Within GGA-PBE, PbCdS2 [P4/mmm, tetragonal] (P = 1.5 GPa) is found to have a mean density of states in a window of roughly ±0.2 eV centred on EF of 0.137 states/eV per atom.
Within GGA-PBE, ScHf3 [P63/mmc] (+0.8% uniaxial strain along [0001]) is found to have a volume per atom of 23 A^3/atom.
Li2IrIn [F-43m, cubic] was studied in GGA-PBEsol (remark: doubtful), where its ρ_calc equals 8.779 g/cm³.
Zr2TiNiSi4 [Pm] was studied in GGA-PBE, where its mean density of states in a window of roughly ±0.2 eV centred on EF equals 0.501 states/eV per atom, its isotropic shear modulus μ (Hill approximation) equals 48.26 GPa and its aggregate Young's modulus Y (VRH) equals 129.9 GPa.
Within rigid-ion Morse (force field), SrFe2TiO6 [P4/mmm, tetragonal] is found to have a wavenumber of the lowest-lying optical phonon at the Brillouin zone centre (negative if imaginary) of -258.1 1/cm.
Cd6S3Se2Te [P31m, trigonal] ([1-100] axis strained uniaxially by +1.5%) was studied in GGA-PBE, where its volume per atom equals 29 A^3/atom.
HfSnGeSi3N8 [Pm, monoclinic] (P = 1.5 GPa) was studied in HSE06@PBE, where its calculated bandgap equals 3.3 eV.
Within r2SCAN+rVV10, Sr3ZrOsO7 [I4mm] is found to have a mean density of states in a window of roughly ±0.4 eV centred on EF of 0.172 states/eV per atom and a spin polarization around the Fermi energy of -45.07 %.
An isolated sheet of ZnGa2Se4 (zinc gallium selenide) was studied in HSE, where its EA equals 3.8 eV.
ordered Hf0.75Zr0.25O2 [P-1, triclinic] (ordered P-1 structure with 46% unlike-atom pairs) was studied in MACE-MPA-0 (machine-learned potential), where its bulk modulus K equals 203 GPa.
Within RPBE, Sr2TiSnO6 [I4/m] is found to have a ΔHf of -2.7 eV atom⁻¹.
NiSi [Pmmn] was studied in PW91, where its mean density of states in a window of roughly ±0.2 eV centred on EF equals 0.290 states/eV per atom and its mean Fermi speed equals 5.773 10⁵ m/s.